Computed values

With SCAN+rVV10, we obtain for Co incorporated on the Cr sublattice (CoCr) in CrNaSe$_{2}$ (P$\bar{3}$m1, trigonal) (1 of 9 replaced) a M$_{tot}$ per cell of 24 Bohr magnetons and a maximum atom-resolved spin moment of 3.087 Bohr magnetons. With PBEsol+SOC, we obtain for Al incorporated on the Ta sublattice (AlTa) in ferroelectric lithium metatantalate (R3c, rhombohedral) (1 of 8 replaced) a M$_{tot}$ per cell of 1.998 Bohr magnetons, a maximum atom-resolved spin moment of 0.466 Bohr magnetons and a maximum absolute site-resolved orbital moment m$_{orb}$ of 0.003 Bohr magnetons. Calculations on Bi substituting for Te (site 7 of 8) in Hg10SSeTe8 (P1) (1 in 16) with AM05 (remark: doubtful: the moment doesn't fit the electron count, so bands are partly filled on this k-mesh) yield a M$_{tot}$ per cell of 0.556 Bohr magnetons and a maximum atom-resolved spin moment of 0.100 Bohr magnetons. With HSE06, we obtain for Mg substituting for Pd in VPd3 (Pm-3m) (1 in 24) (remark: doubtful) a M$_{tot}$ per cell of 15.37 Bohr magnetons. With HSE06, we obtain for Zn replacing In (Zn_In) in Cu2InMnSe4 (I-42m) (on 1 of 4 sublattice sites) a M$_{tot}$ per cell of 15 Bohr magnetons and a maximum atom-resolved spin moment of 4.247 Bohr magnetons. With r2SCAN, we obtain for Sb substituting for S in BaPdS2 (Cmcm) (1 in 16) a M$_{tot}$ per cell of 1 Bohr magnetons and a maximum atom-resolved spin moment of 0.293 Bohr magnetons. Calculations on a neutral missing I atom (VI) in Ca$_{4}$ClIN$_{2}$ (R$\bar{3}$m, rhombohedral) (32-atom simulation cell) with r2SCAN yield a M$_{tot}$ per cell of 0.987 Bohr magnetons and a maximum atom-resolved spin moment of 0.022 Bohr magnetons. With PBEsol, we obtain for a neutral N interstitial in In6GaAlN8 (Pm) (32-atom cell) a M$_{tot}$ per cell of 1.041 Bohr magnetons and a maximum atom-resolved spin moment of 0.310 Bohr magnetons.